Relaxed structures from a DFT study of the reaction MoOCl* → MoO* + Cl* on Si-terminated Mo3Si(110) precovered with 11.8 O per nm²

They can include metastable forms and reference structures, such as a clean host or a free molecule. Learned potentials proposed many of the starting structures, and made any amorphous part.

A slab (Mo48O16Si24), relaxed in rev-vdW-DF2 with the first 32 atoms held:
88
Lattice="11.9807 0 0 -3.9936 11.2955 0 0 0 22.5" pbc="T T F"
Si 5.99 0 6
Si 9.984 1.412 6
Si 1.997 2.824 6
Si 5.99 4.236 6
Si -1.997 5.648 6
Si 1.997 7.06 6
Si 5.99 8.472 6
Si -1.997 9.884 6
Mo 0.499 0.706 6.865
Mo 3.494 0.706 6.865
Mo -0.499 3.53 6.865
Mo 8.486 3.53 6.865
Mo 4.493 6.354 6.865
Mo 7.488 6.354 6.865
Mo 0.499 9.178 6.865
Mo 3.494 9.178 6.865
Mo 7.987 0.706 7.729
Mo 5.99 2.118 7.729
Mo 3.994 3.53 7.729
Mo 1.997 4.942 7.729
Mo 0 6.354 7.729
Mo -1.997 7.766 7.729
Mo 7.987 9.178 7.729
Mo 5.99 10.589 7.729
Mo 1.498 2.118 8.594
Mo 10.483 2.118 8.594
Mo 6.489 4.942 8.594
Mo 9.485 4.942 8.594
Mo 2.496 7.766 8.594
Mo 5.491 7.766 8.594
Mo -1.498 10.589 8.594
Mo 1.498 10.589 8.594
Si 0.053 4.249 9.429
Si 0.046 0.004 9.467
Si 3.947 1.45 9.47
Si 7.948 2.814 9.473
Si 3.976 5.642 9.461
Si 7.972 7.06 9.466
Si 0.027 8.428 9.492
Si 3.983 9.898 9.468
Mo 9.412 0.658 10.345
Mo 6.469 0.764 10.329
Mo 5.473 3.509 10.318
Mo -1.495 6.387 10.316
Mo 6.532 9.255 10.309
Mo 2.514 3.588 10.385
Mo 1.466 6.337 10.431
Mo -2.519 9.121 10.357
Mo 10.016 3.521 10.969
Mo 0.013 10.555 11.024
Mo -0.042 2.038 11.129
Mo 4.059 7.793 11.073
Mo 8.07 4.947 11.172
Mo 6.015 6.34 11.189
Mo 2.073 9.245 11.207
Mo 2.047 0.661 11.363
Mo 4.556 2.119 12.117
Mo 7.47 2.055 12.142
Mo 0.238 4.852 12.076
Mo 3.643 5.066 12.107
Mo 8.571 7.718 12.084
Mo 7.493 10.677 12.122
Mo -0.573 7.641 12.192
Mo 4.519 10.628 12.169
Si 6.113 8.415 12.713
Si 1.888 3.014 12.76
Si 6.013 4.354 12.803
Si 2.147 7.126 12.884
O 11.383 1.291 13.101
O -2.635 10.964 13.138
O 2.789 1.731 13.21
Si 9.971 2.148 13.199
Si 9.789 4.81 13.173
O 2.613 10.047 13.167
Si -1.289 9.995 13.262
Si 1.24 10.976 13.264
O 7.382 3.763 13.438
O 8.727 1.08 13.521
O 5.806 1.227 13.527
O 4.64 3.78 13.543
O -0.937 5.88 13.473
O -1.963 8.495 13.57
O 5.963 9.864 13.562
O 1.01 3.939 13.747
O 3.128 6.123 13.719
O 0.9 7.779 13.663
O 9.969 3.479 14.204
O -0.039 10.512 14.258
